Calculated properties

The (110) surface of NbNiCuAl (F-43m) (10.6 Å film) was studied in r²SCAN, where its workfunction equals 4.70 eV.